[PBE0-D3(BJ) on r2SCAN+rVV10 geometries] non-crystalline SiOₓ of composition x = 1.5 (Si44O66 cell), reaction Si-Si + HF → Si-F + H-Si of one molecule with one Si-Si bond, mean of representative bonds, n = 3 (remark: the same calculation in r2SCAN+rVV10 missed its lab check on reaction energies; the glass is a bond-switching model): product-state energy with the free molecule plus empty glass as the zero of energy (negative = more stable) = -0.50 eV
[optB88-vdW//rev-vdW-DF2] elementary step Ru(CH2CHCH2)* + * → Ru(CH2CCH2)* + H* on Ru(0001) (remark: this method puts whole depositions too far uphill): ΔE of reaction with adsorbates at infinite separation = 0.08 eV
[RPBE//rev-vdW-DF2] Rh(CH2CHCH2)(CO)* → Rh(CH2CHCH2)* + CO* on Rh(211) (remark: this method puts whole depositions too far uphill): ΔE of reaction with adsorbates at infinite separation = -0.11 eV
[rev-vdW-DF2//r2SCAN+rVV10] Ge(111) surface with its remaining dangling bonds terminated by H, reaction CH3* + H* → CH4(g) (recombinative desorption) at two neighbouring top atoms (Ge-CH3 and Ge-H), A = 1.25 nm² per surface cell (remark: not checked against measurements): reaction energy ΔEr to the isolated products = 0.88 eV, reaction energy, final state = products on the surface before desorption = 0.73 eV, desorption energy E_des (gaseous product) = 0.15 eV
[optB88-vdW//rev-vdW-DF2] bond-breaking step that turns adsorbed SiCl2F into adsorbed SiClF plus chlorine adatom on Co/Si-terminated CoSi(100) (remark: not checked against measurements): ΔE of reaction with adsorbates at infinite separation = 0.29 eV
[r2SCAN+rVV10] amorphous MoO3 slab with a surface OH density of 4.1 per nm², modeling the native oxide on molybdenum, reaction Ru(dmbd)(CO)3 → Ru(dmbd)(CO)2* + CO (Ru(dmbd)(CO)3 = tricarbonyl(2,3-dimethylbutadiene)ruthenium), A = 1.46 nm² per cell (remark: not checked against measurements; one patch of a glass that a learned potential made): reaction energy with the products still adsorbed, referenced to the separated reactants = -0.10 eV, ΔEr for non-interacting reactants going to non-interacting products = 0.12 eV, desorption energy E_des of the gas-phase product = 0.21 eV
[HSE06-D3(BJ)//r2SCAN+rVV10] Cu2O(100) surface bearing 5.6 bridging OH groups per nm², representing the native oxide of copper, reaction C2H3O2* + H2 → AcOH + H* at a full inhibitor layer of acetic acid (bound by AcOH + OH* → C2H3O2* + H2O; 5.6 per nm²), A = 1.43 nm² per cell (remark: r2SCAN+rVV10 missed its lab check on layers' densities and losses; the gaseous product is hardly bound there; the reference surface relaxed to a lower form): reaction energy with the products still adsorbed, referenced to the separated reactants = 0.42 eV
[rev-vdW-DF2] NH3(a) + Cl(a) → NH2(a) + HCl(a) on TaSi2(10-12) (Si-terminated) (remark: not checked against measurements): ΔE of reaction with adsorbates at infinite separation = 0.76 eV
[optB88-vdW//r2SCAN+rVV10] a-Si3N4 slab terminated by NH2 (4.3 nm⁻²) and NH (4.3 nm⁻²), reaction [C4H11O3Si]* + Mo(CO)6 → [C4H11O3Si]Mo(CO)5* + CO at a full inhibitor layer of butyltrihydroxysilane (bound by Si(nBu)(OH)3 + NH2* → SiC4H11O3* + NH3; 3.4 per nm²), less one molecule per cell,, A = 1.16 nm² per cell (remark: not checked against measurements; its edge-sharing tetrahedra may be unusually reactive; one patch of a glass that a learned potential made; the reference layer relaxed to a lower form; the separated products may be too high; the slab has a lower form): ΔEr for non-interacting reactants going to non-interacting products = 0.12 eV
[optB88-vdW//rev-vdW-DF2] the reaction Ti(CH3)Cl3* + H* → TiCl3* + CH4* on Si-terminated C54-TiSi2(111) (remark: this method puts whole depositions too far uphill): ΔE of reaction with adsorbates at infinite separation = -0.50 eV
[rev-vdW-DF2] reaction Si(CH3)(N(C(CH3)(NCH3))(CH3))* → SiN(C(CH3)(NCH3))(CH3)* + CH3* on Co(0001) (remark: not checked against measurements): ΔE of reaction with adsorbates at infinite separation = 0.43 eV
[RPBE//r2SCAN+rVV10] H-Si(111) surface with each top Si atom singly terminated, etch step (*Si)3Si• + FNO(g) → (*Si)3SiF + NO(g) (the dangling bond taking F from FNO), simulation cell of 1.15 nm² (remark: not checked against measurements; other bonds change too): ΣE(isolated products) − ΣE(isolated reactants) = -2.52 eV, reaction energy ΔEr (free reactants to adsorbed products, desorption excluded) = -2.41 eV, desorption energy E_des of the volatile product = -0.11 eV
[rev-vdW-DF2] CH3C(ads) → CH3(ads) + C(ads) on Si-terminated CoSi2(111) (remark: not checked against measurements; the surface itself rearranges): ΔE of reaction with adsorbates at infinite separation = 0.55 eV
[RPBE//r2SCAN+rVV10] sixfold-coordinated site on the α-AlF3 (01-12) surface, ligand transfer F* + BCl3 → Cl* + BFCl2, which hands Cl to a top Al atom (originally bonded to 6 F; already with 1 Cl in place of as many F), surface area of 1.92 nm² per cell (remark: not checked against measurements; the ligand ends on another atom): energy change of reaction, separated reactants to products after desorption = -0.12 eV
[optB88-vdW//r2SCAN+rVV10] OH-terminated amorphous Al2O3 (7.2 OH nm⁻²), reaction O-H* + BCl3 → O-BCl2* + HCl, A = 1.11 nm² per cell (remark: not checked against measurements; one patch of a glass that a learned potential made; other bonds change too; the slab has a lower form): reaction energy with the products still adsorbed, referenced to the separated reactants = -1.66 eV, ΔEr for non-interacting reactants going to non-interacting products = -1.11 eV, desorption energy E_des of the gas-phase product = 0.55 eV
[RPBE//rev-vdW-DF2] Ti(C6H6)2* dissociation into Ti(C6H6)* + C6H6* on the silicon-terminated (210) surface of TiSi (b < c < a setting) (remark: this method puts whole depositions too far uphill): ΔE of reaction with adsorbates at infinite separation = -0.53 eV
[optB88-vdW//rev-vdW-DF2] Al(CH3)2Cl* + TaF5* → Al(CH3)2ClF* + TaF4* on Al3Ta(110) (Al termination) (remark: this method puts whole depositions too far uphill): ΔE of reaction with adsorbates at infinite separation = -0.48 eV
[RPBE//rev-vdW-DF2] *MoO(NH3)(OH) → *MoO(NH3) + *OH on β-Mo2N(001) (Mo/N-terminated) (remark: this method puts whole depositions too far uphill): ΔE of reaction with adsorbates at infinite separation = 1.00 eV
[r2SCAN+rVV10//rev-vdW-DF2] elementary step CH3CH2CH* + * → CH3CH2C* + H* on Ir(211) (remark: not checked against measurements): ΔE of reaction with adsorbates at infinite separation = -0.70 eV
[RPBE//r2SCAN+rVV10] otherwise clean pseudomorphic Si0.5Ge0.5(001)-2×1 on Si (−2.0% in-plane strain), reaction Ge2H5* → GeH2* + GeH3* (decomposition of an adsorbed fragment; the group's GeH3 moves to a surface Si atom that is two bonds from its site, and its Ge atom bonds to a surface Si atom that is bonded to its site) at the two atoms of one dimer (Si-Ge2H5 and Si-H), A = 2.36 nm² per surface cell (remark: not checked against measurements; one random arrangement of the alloy): reaction energy to the product at the most stable site found = -0.45 eV
[optB88-vdW//rev-vdW-DF2] the reaction Al(N(CH3)2)Cl2* → AlCl2* + N(CH3)2* on Al/Rh-terminated RhAl(110) (remark: this method puts whole depositions too far uphill): ΔE of reaction with adsorbates at infinite separation = 0.50 eV
[r2SCAN+rVV10//rev-vdW-DF2] fragmentation of adsorbed Si3H8 into SiH3SiH2 and SiH3 adspecies on Si-terminated NbSi2(10-12) (remark: not checked against measurements): ΔE of reaction with adsorbates at infinite separation = -1.10 eV
[HSE06-D3(BJ)//r2SCAN+rVV10] OH-terminated amorphous HfO2 (6.7 OH nm⁻²), reaction [C6H5N]H* + HfCp(NMe2)3 → [C6H5N]Hf(C5H5)(NMe2)2* + HNMe2 (HfCp(NMe2)3 = (cyclopentadienyl)tris(dimethylamido)hafnium) at a full inhibitor layer of aniline (bound by aniline + OH* → C6H6N* + H2O; 4.2 per nm²), less one molecule per cell,, A = 1.19 nm² per cell (remark: not checked against measurements; one patch of a glass that a learned potential made): reaction energy with the products still adsorbed, referenced to the separated reactants = 0.71 eV
[rev-vdW-DF2//r2SCAN+rVV10] SiOCH, modeled as methylated amorphous SiO2 with 2.8 Si-CH3 and 1.4 OH per nm², reaction HCOOH → CH2O2(CH3)* (in which the surface's Si-C bond parts, with what it took from the surface in brackets), A = 1.45 nm² per cell (remark: not checked against measurements; one patch of a glass that a learned potential made; the slab may have a lower form): reaction energy with the products still adsorbed, referenced to the separated reactants = -1.00 eV